Compound; Space group; System; Method; Remark; Result
ferroelectric orthorhombic hafnia; -; Hf-site Ta, ground-state structure at each charge state q; DD-r2SCAN; "the supercell may bias an open shell's anisotropy; not checked against measurements"; "lowest principal value of the elastic dipole (positive if it expands the crystal) (charge 0) -3.7 eV; middle principal value of the elastic dipole (positive if it expands the crystal) (charge 0) -2.0 eV; highest principal value of the elastic dipole (positive if it expands the crystal) (charge 0) -1.6 eV"
diamond cubic silicon; -; substitutional In dopant complexed with a substitutional B dopant, ground-state structure at each charge state q; r2SCAN meta-GGA; the spin is unsure; "lowest principal value of the elastic dipole (positive if it expands the crystal) (charge 0) -9.7 eV; middle principal value of the elastic dipole (positive if it expands the crystal) (charge 0) 1.1 eV; highest principal value of the elastic dipole (positive if it expands the crystal) (charge 0) 1.1 eV"
α-quartz SiO2; P3221; Hg on Si's site, in its lowest form at each charge; HSE06 hybrid DFT; "the supercell may bias an open shell's anisotropy; not checked against measurements"; "lowest principal value of the elastic dipole (positive if it expands the crystal) (charge -1, Fermi level at the valence band top) 1.0 eV; middle principal value of the elastic dipole (positive if it expands the crystal) (charge -1, Fermi level at the valence band top) 1.9 eV; highest principal value of the elastic dipole (positive if it expands the crystal) (charge -1, Fermi level at the valence band top) 10.5 eV"
zinc-blende aluminum arsenide; -; interstitial H atom, at the global minimum of its migration energy profile; DFT (PBEsol); not checked against measurements; "lowest principal value of the elastic dipole (positive if it expands the crystal) (charge +1, Fermi level at the valence band top) 4.0 eV; middle principal value of the elastic dipole (positive if it expands the crystal) (charge +1, Fermi level at the valence band top) 4.0 eV; highest principal value of the elastic dipole (positive if it expands the crystal) (charge +1, Fermi level at the valence band top) 6.7 eV"
L12 scandium trialuminide; -; Al-site Be; r2SCAN meta-GGA; not checked against measurements; "lowest principal value of the elastic dipole (positive if it expands the crystal) -3.2 eV; middle principal value of the elastic dipole (positive if it expands the crystal) -3.2 eV; highest principal value of the elastic dipole (positive if it expands the crystal) -3.0 eV"
baddeleyite (zirconium dioxide); -; Zr-site Ni, ground-state structure at each charge state q; HSE06 hybrid DFT; "the supercell may bias an open shell's anisotropy; not checked against measurements"; "lowest principal value of the elastic dipole (positive if it expands the crystal) (charge -1, Fermi level at the valence band top) -9.6 eV; middle principal value of the elastic dipole (positive if it expands the crystal) (charge -1, Fermi level at the valence band top) -3.0 eV; highest principal value of the elastic dipole (positive if it expands the crystal) (charge -1, Fermi level at the valence band top) -0.4 eV"
wurtzite AlN; P63mc; Cl on N's site, in its lowest form at each charge; HSE06 hybrid DFT; not checked against measurements; "lowest principal value of the elastic dipole (positive if it expands the crystal) (charge 0) 12.0 eV; middle principal value of the elastic dipole (positive if it expands the crystal) (charge 0) 12.0 eV; highest principal value of the elastic dipole (positive if it expands the crystal) (charge 0) 24.9 eV"
beta-silicon nitride; -; interstitial Ar atom, at the global minimum of its migration energy profile; r2SCAN meta-GGA; not checked against measurements; "lowest principal value of the elastic dipole (positive if it expands the crystal) (charge 0) -0.7 eV; middle principal value of the elastic dipole (positive if it expands the crystal) (charge 0) 12.6 eV; highest principal value of the elastic dipole (positive if it expands the crystal) (charge 0) 12.6 eV"
alpha-aluminum oxide; -; interstitial H atom, ground-state structure at each charge state q; HSE06 hybrid DFT; not checked against measurements; "lowest principal value of the elastic dipole (positive if it expands the crystal) (charge +1, Fermi level at the valence band top) -0.8 eV; middle principal value of the elastic dipole (positive if it expands the crystal) (charge +1, Fermi level at the valence band top) 3.5 eV; highest principal value of the elastic dipole (positive if it expands the crystal) (charge +1, Fermi level at the valence band top) 11.8 eV"
4H-silicon carbide; P6₃mc, no. 186; vacancy on the C sublattice complexed with C-site Cl, ground-state structure at each charge state q; DD-r2SCAN; not checked against measurements; "lowest principal value of the elastic dipole (positive if it expands the crystal) (charge +2, Fermi level at the valence band top) -6.2 eV; middle principal value of the elastic dipole (positive if it expands the crystal) (charge +2, Fermi level at the valence band top) 14.5 eV; highest principal value of the elastic dipole (positive if it expands the crystal) (charge +2, Fermi level at the valence band top) 27.0 eV"
alpha-gallium nitride; -; vacancy on the N sublattice complexed with N-site O, ground-state structure at each charge state q; r2SCAN meta-GGA; not checked against measurements; "lowest principal value of the elastic dipole (positive if it expands the crystal) (charge 0) -8.7 eV; middle principal value of the elastic dipole (positive if it expands the crystal) (charge 0) -6.3 eV; highest principal value of the elastic dipole (positive if it expands the crystal) (charge 0) 9.5 eV"
IGZO; P2/m, no. 10; Ga-site Sn complexed with Zn-site Li, ordered cations, ground-state configuration in each charge state; HSE06 hybrid DFT; "the supercell may bias an open shell's anisotropy; not checked against measurements"; "lowest principal value of the elastic dipole (positive if it expands the crystal) (charge +1, Fermi level at the valence band top) 7.4 eV; middle principal value of the elastic dipole (positive if it expands the crystal) (charge +1, Fermi level at the valence band top) 7.9 eV; highest principal value of the elastic dipole (positive if it expands the crystal) (charge +1, Fermi level at the valence band top) 10.6 eV"